{"compound": "At1 Cl2 Cs1 Cu2", "space_group": "P2_1/m", "method": "r²SCAN+rVV10", "electron density-of-states effective mass [m₀]": 0.36, "electron effective density of states (Nc) at room temperature [cm⁻³]": 5.4e+18, "energy distance from the lowest conduction band to the next [eV]": 1.33, "mh [m₀]": 6.5, "hole DOS effective mass [m₀]": 5.6, "effective density of states for holes at room temperature [cm⁻³]": 3.3e+20}
{"compound": "Cr1 Rb2 S4 Zn1", "space_group": "Fddd", "method": "r²SCAN+rVV10", "average volume per atom [Å³/atom]": 26.9}
{"compound": "F1 Mn1 P1", "space_group": "P-1", "method": "r²SCAN shifted to the HSE06 gap", "zero-frequency electronic refractive index": 3.09, "high-frequency dielectric constant": 9.54, "n(589 nm)": 3.19, "birefringence in the long-wavelength limit": 1.439, "birefringence at a wavelength of 589 nm": 1.340, "energy at which direct absorption first reaches 1 per micrometre [eV]": 1.15}
{"compound": "Ca1 Sr2 Zn3", "space_group": "P4/mmm", "method": "r²SCAN", "incompressibility [GPa]": 30}
{"compound": "CuCoCrO4", "space_group": "P4122", "method": "r²SCAN+U", "formation energy per atom [eV per atom]": -1.51}
{"compound": "La2CoRuAl6", "space_group": "Fm-3m", "method": "r²SCAN", "calculated Eg [eV]": 0.00}
{"compound": "Al1 Fe1 Mn1 Ta1", "space_group": "F-43m", "method": "r²SCAN", "tantalum 5d density of states at the Fermi energy per eV per tantalum atom": 0.41, "manganese 3d density of states at the Fermi energy per eV per manganese atom": 0.36, "iron 3d density of states at the Fermi energy per eV per iron atom": 0.44, "aluminum 3p density of states at the Fermi energy per eV per aluminum atom": 0.15}
{"compound": "Mg1 Sc6 Te8", "space_group": "Fm-3m", "method": "HSE", "calculated Eg [eV]": 0.00}